{"formula": "bare (0001) face of beta-Si3N4", "case": "C atom (bonded to 3 H and C; 2.3 Å above the adsorbate-free surface's top heavy atom) of intact adsorbed SiH2(NHtBu)2, areal coverage of 0.67 per square nanometer", "xc": "r²SCAN+rVV10", "remark": "the surface is metastable, as it has a lower form; partly dissociated, with a bond stretched by over 18%; at best metastable, as a reacted form is lower", "C-H bond distance [angstrom]": 1.09, "C–C bond length [angstrom]": 1.53}
{"formula": "clean W(110) surface", "case": "C atom (in C2H6In; bonded to 3 H and In; one of 2 alike) of the adsorbed product of the step InMe3 → InMe2* + Me*, areal coverage of 0.88 per square nanometer", "xc": "r²SCAN+rVV10", "remark": "the product may have lower forms", "C-H bond distance [angstrom]": 1.09, "C-In bond distance [angstrom]": 2.19, "height z (z = 0 at the top heavy atom of the adsorbate-free surface) [angstrom]": 3.7}
{"formula": "hydroxylated monoclinic HfO2 (001) facet with 7.6 μ-OH groups per nm²", "case": "C atom (in C11H24HfN3; bonded to 3 H and N; C-N 1.47 Å; one of 2 alike) of reacted HfCp(NMe2)3 (turned into C11H24HfN3 (with H from the slab, on Hf and O)), areal coverage of 0.95 per square nanometer", "xc": "r²SCAN+rVV10", "remark": "other products may be lower", "C-H bond distance [angstrom]": 1.09, "height z (z = 0 at the top heavy atom of the adsorbate-free surface) [angstrom]": 1.8}
{"formula": "hydroxylated α-Al2O3(0001), with 15.3 bridging OH per nm²", "case": "C atom (in a molecule with no bond to the surface; bonded to H, 2 C and Ru; one of 4 alike) of intact adsorbed tricarbonyl(1,3-cyclohexadiene)ruthenium, coverage 0.73 per nm²", "xc": "r²SCAN+rVV10", "C-H bond distance [angstrom]": 1.09, "lower end of the C–C bond-length range [angstrom]": 1.43, "longest C-C bond distance [angstrom]": 1.51, "C-Ru bond distance [angstrom]": 2.23, "height z (z = 0 at the top heavy atom of the adsorbate-free surface) [angstrom]": 4.3}
{"formula": "bare Cu2O(111) surface", "case": "C atom (in C13H17HfO; bonded to H, 2 C and Hf; one of 8 alike) of reacted Hf(MeCp)2Me(OMe) (split into C13H17HfO (on O) and CH3 (on Cu)), areal coverage of 0.81 per square nanometer", "xc": "r²SCAN+rVV10", "remark": "another termination may be more stable; the surface is metastable, as it has a lower form; includes a rearrangement of the slab; other products may be lower", "C-H bond distance [angstrom]": 1.08, "lower end of the C–C bond-length range [angstrom]": 1.41, "longest C-C bond distance [angstrom]": 1.42, "C-Hf bond distance [angstrom]": 2.53, "height z (z = 0 at the top heavy atom of the adsorbate-free surface) [angstrom]": 2.4}
{"formula": "bare C54-phase TiSi2(001)", "case": "C atom (bonded to H and C, and to Si and Ti of the surface; one of 2 alike) of intact adsorbed C2H2, areal coverage of 0.64 per square nanometer", "xc": "r²SCAN+rVV10", "remark": "the thin slab distorts; the surface is metastable, as it has a lower form", "C-H bond distance [angstrom]": 1.09, "C–C bond length [angstrom]": 1.39, "bond length between adsorbate C and surface Si [angstrom]": 1.86, "bond length between adsorbate C and surface Ti [angstrom]": 2.34, "height z (z = 0 at the top heavy atom of the adsorbate-free surface) [angstrom]": 1.6}
{"formula": "hydroxylated w-ZnO(10-10), 3.0 OH_t + 3.0 OH_b + 3.0 H2O per nm²", "case": "C atom (in C2H6Ga; bonded to 3 H and Ga; one of 2 alike) of the adsorbed product of the step O-H* + GaMe3 → O-GaMe2* + CH4, areal coverage of 0.75 per square nanometer", "xc": "r²SCAN+rVV10", "remark": "the product may have lower forms", "C-H bond distance [angstrom]": 1.09, "C-Ga bond distance [angstrom]": 1.95, "height z (z = 0 at the top heavy atom of the adsorbate-free surface) [angstrom]": 1.9}
{"formula": "hydroxylated monoclinic ZrO2(-111), with 4.5 bridging OH per nm²", "case": "C atom (in C6H17HfN2O; bonded to 3 H and C; one of 2 alike) of the adsorbed product of the step O-Hf(NEtMe)3* + H2O → O-Hf(NEtMe)2(OH)* + HNEtMe (earlier: Hf(NEtMe)4 binds at O-H and loses NEtMe as HNEtMe), coverage 0.75 per nm²", "xc": "r²SCAN+rVV10", "remark": "the product may have lower forms", "C-H bond distance [angstrom]": 1.09, "C–C bond length [angstrom]": 1.51, "height z (z = 0 at the top heavy atom of the adsorbate-free surface) [angstrom]": 2.1}
{"formula": "clean anatase TiO2(101)", "case": "C atom (bonded to 2 H, C and Al; one of 2 alike) of intact adsorbed AlEt3, areal coverage of 0.86 per square nanometer", "xc": "r²SCAN+rVV10", "remark": "at best metastable, as a reacted form is lower", "C-H bond distance [angstrom]": 1.10, "C–C bond length [angstrom]": 1.54, "C-Al bond distance [angstrom]": 1.97, "height z (z = 0 at the top heavy atom of the adsorbate-free surface) [angstrom]": 2.6}
{"formula": "bare GaN(10-10) surface", "case": "C atom (bonded to 3 H and C) of intact adsorbed EtSH, areal coverage of 1.01 per square nanometer", "xc": "r²SCAN+rVV10", "remark": "at best metastable, as a reacted form is lower", "C-H bond distance [angstrom]": 1.09, "C–C bond length [angstrom]": 1.52, "height z (z = 0 at the top heavy atom of the adsorbate-free surface) [angstrom]": 3.4}